First-principles data

Task: estimate the HSE06-D3//r2SCAN+rVV10 result for BuOH adsorbed on amorphous SiO2 with 4.1 OH per nm² (coverage 0.69 per nm², intact) (remark: the same calculation in r2SCAN+rVV10 missed its lab check; one small patch, and a learned potential made the glass; the surface is metastable, as it has a lower form).
Answer: adsorption energy (negative if bound) -1.23 eV